Computed values

## Al0.67Sc0.33N in the flat-layer P6_3/mmc-type hexagonal structure (planarity imposed), 16.7% of cation sites occupied by La, ε_xx = ε_yy = +3% referred to the wurtzite phase's (0001) plane, one SQS realization, Al24Sc16La8N48
DFT-LDA results
remark: the same calculation in HSE06 missed its lab check
calculated band gap (counting any defect levels): 1.07 eV

## reactant-side complex in the gas-phase protolytic ligand exchange TiF4 + (CH3)2NNH2 → Ti(CH3N(CH3)NH)F3 + HF, multiplicity: singlet
ωB97X-D3(BJ) results
entropy at 298 K and 1 bar relative to the separated reactants: -165.2 J/(mol K)
total Hirshfeld charge on the first reactant's atoms: -0.25 e

## AuAl [P2_1/m], randomly distributed substitutional Al on Au sites, Au-site fraction 12%, overall site fraction 6.0/100
GGA-PBEsol results
remark: the perfect host distorts too; a cell changed shape, which a film might not allow
typical distance from Au to the nearest Au: 2.89 Å
typical distance from Au to the nearest Al: 2.57 Å
typical distance from Al to the nearest Al: 2.83 Å

## CH3CH2CH2CH3(a) → CH3CH2CH2CH2(a) + H(a) on the Si-terminated (112) face of the tetragonal polymorph of WSi2
optB88-vdW//rev-vdW-DF2 results
remark: the same calculation in rev-vdW-DF2 missed its lab check
activation barrier from the adsorbed reactant: 1.44 eV
energy of the transition state relative to the gas-phase reactant: 0.95 eV

## melt-quenched amorphous InGaZnO4 (quench rate 270 K/ps), O atom (bonded to 1 In and 3 Zn; 3.08 Å from the defect) at interstitial H (charge -1; as H on metal; nearest metals Ga at 1.6 Å, Zn at 3.0 Å, In at 3.0 Å, Zn at 3.1 Å and Ga at 3.2 Å)
LAK on r2SCAN geometries results
remark: such values missed their lab check; a learned potential made the glass; usually not the lowest form at this charge; includes a lasting rearrangement of the glass
quadrupole coupling C_Q of ¹⁷O: 1.90 MHz

## reaction [Ta(C6H6O7)(OH)3(H2O)](aq) ⇌ [Ta(C6H5O7)(OH)3]⁻(aq) + H2O + H⁺(aq), ligand, in any protonation state: citrate
r2SCAN-D4/SMD//B3LYP-D4 with no outer waters and a literature proton hydration energy results
remark: the same calculation in ωB97M-V/SMD missed its lab check; the method's mean absolute error on like measurements is 4.0 log units
pKa at 25 °C: -1.8

## NH2/NH-terminated amorphous Si3N4 (4.3 NH2/nm², 4.3 NH/nm²), WCl5 adsorbed on a full inhibitor layer of acetic acid (bound by AcOH + NH2* → C2H3O2* + NH3; 4.3 per nm²), less one molecule per cell,, 1.16 nm² periodic slab model
HSE06-D3(BJ)//r2SCAN+rVV10 results
remark: not checked against measurements; one patch of a glass that a learned potential made; the slab has a lower form
molecular adsorption energy (negative if bound): -1.30 eV

## gas-phase ion-pair formation e⁻ + Si(OH)(OEt)2 → Si(OEt)2⁺ + OH⁻ + e⁻
ωB97M-V//ωB97X-D3(BJ) results
remark: not checked against measurements
thermochemical threshold energy at 0 K: 9.86 eV

## T-phase (P42/nmc) HfO2 (110) film with 5 layers of metal ions and vacuum on both sides, hkl relative to a 3.6 Å × 3.6 Å × 5.2 Å cell, unpassivated, symmetry enforced
r2SCAN+rVV10 results
remark: not checked against measurements; keeps its phase only while its symmetry is held
mean bond length of O bound to 2 cations (at the surface): 2.04 Å
mean Bader charge of O bound to 2 cations (at the surface): -1.27 e
mean bond length of O bound to 4 cations (at the surface): 2.24 Å
mean Bader charge of O bound to 4 cations (at the surface): -1.34 e

## gaseous C2HF5, name: pentafluoroethane
ωB97X-D3(BJ) results
shortest C-F bond length: 1.338 Å
longest C-F bond length: 1.349 Å
C-H bond length: 1.094 Å
C-C distance: 1.539 Å

## an O vacancy near the interface of SiO2 on Si3N4, 5.2 Å into the amorphous SiO2 from interface 2, at a site bonded to 2 Si, Fermi level at the VBM of amorphous Si3N4, against O2 molecules
r²SCAN results
remark: one site in one model; not converged with the cell's size; not checked against measurements
formation energy (charge +2): 5.73 eV

## gas-phase reaction SiHCl3 + (CH3)2NNH2 → SiHCl2NHN(CH3)2 + HCl
ωB97X-D3(BJ) results
activation entropy at 298 K and 1 bar (from separated reactants, singlet path): -179.7 J/(mol K)
zero-point contribution to the activation enthalpy (from separated reactants, singlet path): 1.1 kJ/mol

## gaseous OsBr, name: osmium monobromide
ωB97M-V//ωB97X-D3(BJ) results
Os 6s share of the extra electron's orbital in the relaxed anion: 65 %
Os 5d share of the extra electron's orbital in the relaxed anion: 32 %
root-mean-square radius of the extra electron's orbital in the relaxed anion: 1.8 Å

## process MoCl3Br2(g) + e⁻ → MoCl2Br2(g) + Cl⁺(g) + 2e⁻
PBE0-D3(BJ)//ωB97X-D3(BJ) results
remark: not checked against measurements
thermochemical threshold energy at 0 K: 14.83 eV

## Si(001)-2×1 surface with a single subsurface Ga atom beneath the reactive site, otherwise clean, reaction H* + H* → H2(g) (recombinative desorption) at the two atoms of one dimer (Si-H and Si-H), 2.36 nm² simulation cell
transition-state theory on rev-vdW-DF2//r2SCAN+rVV10 results
remark: r2SCAN+rVV10 missed its lab check on barriers
log10 of the rate constant of crossing the barrier in s⁻¹ (400 °C): -3.7
log10 of the rate constant of crossing the barrier in s⁻¹ (600 °C): 0.3
log10 of the rate constant of crossing the barrier in s⁻¹ (800 °C): 2.7
log10 of the rate constant of crossing the barrier in s⁻¹ (1000 °C): 4.4

## titanium nitride [Fm-3m], relaxed [111] tensile loading at a fixed hydrostatic pressure of 4 GPa, with the pressurized crystal as the stress and strain reference
r²SCAN results
distance between the Ti-N neighbours that the load stretches most (at 0% tensile strain): 2.106 Å
distance between the Ti-N neighbours that the load stretches most (at 1% tensile strain): 2.110 Å
distance between the Ti-N neighbours that the load stretches most (at 2.5% tensile strain): 2.116 Å
distance between the Ti-N neighbours that the load stretches most (at 5% tensile strain): 2.126 Å
distance between the Ti-N neighbours that the load stretches most (at 7.5% tensile strain): 2.138 Å
distance between the Ti-N neighbours that the load stretches most (at 10% tensile strain): 2.151 Å

## clean TiN(100) versus amorphous SiO2 with a surface OH density of 4.1 per nm², initial uptake of bis(cyclopentadienyl)ruthenium after the inhibitor butanethiol (100 Pa; a full layer wherever it stays), precursor gas at 10 Pa
transition-state theory on optB88-vdW//r2SCAN+rVV10 (no better than guessing on published processes) results
remark: r2SCAN+rVV10 missed its lab check on sticking probabilities; first steps on ideal surfaces, not a film's selectivity; one patch of a glass that a learned potential made; the slab has a lower form; this approach missed its lab check on selectivity; uptake on TiN(100) is rough
log10 of the uptake rate on TiN(100) over that on SiO2 (150 °C): -52.9
log10 of the uptake rate on TiN(100) over that on SiO2 (250 °C): -43.6
log10 of the uptake rate on TiN(100) over that on SiO2 (350 °C): -37.2

## amorphous In-Ga-Zn oxide (In:Ga:Zn = 1:1:4), Zn atom (neighbours O at 2.07, 2.10, 2.13 and 2.27 Å; H at 1.67 Å; nearest metal In at 2.80 Å; 1.67 Å from the defect) at an O vacancy holding one H (charge -1; as H on metal; the missing O was bonded to 1 In and 3 Zn; nearest metals Ga at 1.5 Å, In at 1.8 Å, Zn at 2.5 Å, Zn at 2.6 Å and Zn at 3.3 Å)
HSE06 ΔSCF on r2SCAN geometries results
remark: not checked against measurements; a learned potential made the glass; metals trap two of the electrons, and in HSE06 such forms are almost never as stable as charge +1; without the cell's charged background, about 0.2 eV higher per unit of positive charge
core-level Zn 2p binding-energy shift (relative to its element's mean in the defect-free film): 0.32 eV

## Ir(211) with adsorbed cyclo-C(C)CHCHCHCH
RPBE//rev-vdW-DF2 results
remark: the same calculation in rev-vdW-DF2 missed its lab check
formation energy (against CH4(g) and H2(g)): 7.08 eV

## ζ-niobium pentoxide, interstitial ruthenium atom
r2SCAN with HSE06 band edges results
remark: a lower state may be missing; less sure for a partly filled d or f shell; an unsure finite-size correction; a charge may not be stable; the host's gap is unsure
transition level above valence band (+5/+4): 1.74 eV
transition level below conduction band (+5/+4): 2.32 eV
transition level above valence band (+4/+3): 1.94 eV
transition level below conduction band (+4/+3): 2.12 eV

## bare TiSi2(001) in the C54 phase, reaction MoCp2H2 → MoH(C5H5)2* + H* (MoCp2H2 = bis(cyclopentadienyl)dihydridomolybdenum), 1.57 nm² periodic slab model
r2SCAN+rVV10 results
remark: not checked against measurements; a structure isn't fully relaxed; the slab has a lower form
reaction energy (from the separated reactants to the adsorbed products): -2.26 eV

## a parallel bilayer of SnS2 on GaS in AbbA BcA stacking, sites lettered from the bottom, anions in capitals, strained to a common lattice
rev-vdW-DF2 results
remark: not checked against measurements
electrostatic potential step (vacuum above minus below): -66.4 mV
interlayer shear mode of rigid layers: 17.1 cm-1
interlayer breathing mode of rigid layers: 32.1 cm-1

## ZnO (P63mc) with Y on 6.25% of the Zn sites (2.6×10²¹ cm⁻³), periodic array of neutral dopants, at the undoped r2SCAN lattice, no spin-orbit coupling
TASK on r2SCAN geometries results
remark: the same calculation in HSE06 missed its lab check
calculated change in the band gap (undoped host with as many electrons in jellium): -0.145 eV
rise of the absorption edge (undoped host with as many electrons in jellium): 1.833 eV
optical effective mass (undoped host with as many electrons in jellium): 0.556 m_e
unscreened plasma energy (undoped host with as many electrons in jellium): 2.56 eV

## α-cristobalite SiO2(101) with 2.4 OSiMe3 and 2.4 OH per nm², Al atom (bonded to 2 C and Cl, and to O of the surface) of intact adsorbed AlMe2Cl, coverage 0.61 per nm²
r2SCAN+rVV10 results
remark: one of several forms of this termination
bond length Al-C: 1.96 Å
bond length Al-Cl: 2.16 Å
bond length Al-O (to the surface): 1.96 Å
height above the adsorbate-free surface's top heavy atom: -1.7 Å